## oxygen on a monolayer of Pb on Sc(0001) at +0.8% strain
r2SCAN (VASP) results
O adsorption energy at 1/4 ML: -0.877 eV
O adsorption energy from 1/4 to 1/2 ML: -1.00 eV
O adsorption energy from 1/2 to 1 ML: -1.17 eV
change in work function at 1/4 ML: 0.22 eV
upright O vibration at 1/4 ML: 313 cm⁻¹

## O adsorbed on monolayer Pt on Os/Re(0001) under +3% strain
PET-MAD (a learned potential) results
O adsorption energy at 1/4 ML: -1.94 eV
O adsorption energy from 1/4 to 1/2 ML: -1.41 eV
O adsorption energy from 1/2 to 1 ML: -0.332 eV
upright O vibration at 1/4 ML: 383 cm⁻¹

## O/Mo(1 ML)/Rh/Os(0001)
the mean of r2SCAN and BEEF-vdW results
O adsorption energy at 1/4 ML: -4.16 eV
O adsorption energy from 1/4 to 1/2 ML: -4.06 eV
O adsorption energy from 1/2 to 1 ML: -3.64 eV
change in work function at 1/4 ML: -0.09 eV
upright O vibration at 1/4 ML: 514 cm⁻¹
energy of swapping the top two layers under oxygen: 0.64 eV/atom

## O adsorbed on monolayer Ag on Pt/Pd(111) under -2% strain
PET-MAD (a learned potential) results
O adsorption energy at 1/4 ML: -1.05 eV
O adsorption energy from 1/4 to 1/2 ML: 0.108 eV
O adsorption energy from 1/2 to 1 ML: 1.65 eV
upright O vibration at 1/4 ML: 449 cm⁻¹

## atomic oxygen on the Re monolayer supported on Ag(111) at a strain of -3%
PET-MAD (a learned potential) results
O adsorption energy at 1/4 ML: -5.47 eV
O adsorption energy from 1/4 to 1/2 ML: -4.31 eV
O adsorption energy from 1/2 to 1 ML: -4.21 eV
upright O vibration at 1/4 ML: 407 cm⁻¹

## O adsorbed on an Al/Ag/Al(111) sandwich structure strained by +2%
HSE06 (our DFT code, free layers: 2, k points: 12, layers: 4) results
O adsorption energy at 1/4 ML: -4.40 eV
O adsorption energy from 1/4 to 1/2 ML: -4.80 eV
O adsorption energy from 1/2 to 1 ML: -5.50 eV
change in work function at 1/4 ML: -0.17 eV

## atomic oxygen on the Tc monolayer supported on Pt(111) at a strain of +2%
HSE06 (our DFT code) results
O adsorption energy at 1/4 ML: -4.10 eV
O adsorption energy from 1/4 to 1/2 ML: -3.35 eV
O adsorption energy from 1/2 to 1 ML: -2.91 eV
change in work function at 1/4 ML: -0.31 eV

## O/Sc(0001) at +3.5% strain
PET-MAD (a learned potential) results
O adsorption energy at 1/4 ML: -7.55 eV
O adsorption energy from 1/4 to 1/2 ML: -7.43 eV
O adsorption energy from 1/2 to 1 ML: -7.48 eV
upright O vibration at 1/4 ML: 102 cm⁻¹

## atomic oxygen on the Re monolayer supported on Ta(110) at a strain of -4.8%
PET-MAD (a learned potential) results
O adsorption energy at 1/4 ML: -4.56 eV
O adsorption energy from 1/4 to 1/2 ML: -4.16 eV
O adsorption energy from 1/2 to 1 ML: -3.43 eV
upright O vibration at 1/4 ML: 483 cm⁻¹

## O/Cu(111) at +5.5% strain
the mean of r2SCAN and BEEF-vdW results
O adsorption energy at 1/4 ML: -1.81 eV
O adsorption energy from 1/4 to 1/2 ML: -0.699 eV
O adsorption energy from 1/2 to 1 ML: 0.712 eV
change in work function at 1/4 ML: 1 eV
energy of swapping the top two layers under oxygen: 0.00 eV/atom

## O adsorbed on monolayer Ir on Pd/Cu(111) under +4.2% strain
RPA (GPAW) results
O adsorption energy at 1/4 ML: -1.74 eV
O adsorption energy from 1/4 to 1/2 ML: -1.22 eV

## O-covered Pb monolayer on Pb/Ca(111)
PET-MAD (a learned potential) results
O adsorption energy at 1/4 ML: -2.87 eV
O adsorption energy from 1/4 to 1/2 ML: -2.48 eV
O adsorption energy from 1/2 to 1 ML: -2.07 eV
upright O vibration at 1/4 ML: 225 cm⁻¹

## O/Re(0001) at +7% strain
BEEF-vdW (VASP, free layers: 2, layers: 4) results
O adsorption energy at 1/4 ML: -3.80 eV
O adsorption energy from 1/4 to 1/2 ML: -3.62 eV
change in work function at 1/4 ML: 0.09 eV
upright O vibration at 1/4 ML: 468 cm⁻¹

## O adsorbed on a Fe/Zn/Fe(110) sandwich structure strained by +7%
r2SCAN (VASP) results
O adsorption energy at 1/4 ML: -3.99 eV
O adsorption energy from 1/4 to 1/2 ML: -3.16 eV
O adsorption energy from 1/2 to 1 ML: -1.62 eV
upright O vibration at 1/4 ML: 434 cm⁻¹

## oxygen adsorbed on Al(111)
r2SCAN (VASP) results
O adsorption energy at 1/4 ML: -4.48 eV
change in work function at 1/4 ML: 0.26 eV

## oxygen adsorbed on an Ir bilayer on Pt(111) at a strain of +0.6%
HSE06 (our DFT code) results
O adsorption energy at 1/4 ML: -1.49 eV
change in work function at 1/4 ML: 0.01 eV